| crystal | symmetry | system | functional | remark | calculated band-gap energy [eV] |
|---|---|---|---|---|---|
| TlMgSbBr₆ | No. 149 | - | DFT-LDA | - | 2.4 |
| Mn₃FePt₂ intermetallic | No. 123 | - | DFT (PBEsol) | - | 0.0 |
| Sb₂STe₂ | No. 44 | at the lattice parameters of In₂STe₂ | TPSS | - | 0.0 |
| ordered Cd₀.₆Zn₀.₄S₀.₆Te₀.₄ | No. 119 | - | r2SCAN meta-GGA | - | 1.0 |
| Al2Ga6P2Sb5As | Cm | - | DFT (PBEsol) | - | 0.0 |
| ordered Mg₀.₅Hg₀.₅Se | No. 1 | - | HSE06 hybrid DFT | - | 1.5 |
| ordered ZrIrGa₀.₅Al₀.₅ | No. 187 | - | HSE03 | - | 0.0 |
| C₂F₆Hg₂O₆S₂ | No. 2 | under 6 GPa pressure | DD-RSH-CAM | - | 6.2 |
| C₁₀H₆N₄O₄ | No. 69 | under 1.5 GPa pressure | HSE03 | - | 2.6 |
| VPt₄Si₅ (vanadium platinum silicide) | No. 156 | - | HSE06 hybrid DFT | - | 0.0 |
| Hg2Cd3Se4Te | Imm2 | -1% biaxial strain in the (100) plane | r2SCAN meta-GGA | doubtful: the gap is so narrow that the bands may be crossed or inverted | 0.1 |
| Zr₄CoGa intermetallic | No. 124 | - | DFT (PBEsol) | - | 0.0 |